Simulation summary

Task: estimate the DFT-PBEsol result for V4FeW3 in Im-3m (+3.6% shear strain between [110] and [001]).
Answer: lowest Γ-point phonon frequency excluding acoustic modes (imaginary reported as negative) 137.5 cm⁻¹

Task: estimate the PET-OMat-S (machine-learned potential) result for Sn5SSe2Te2 in R3m.
Answer: lowest Γ-point phonon frequency excluding acoustic modes (imaginary reported as negative) 13.64 cm⁻¹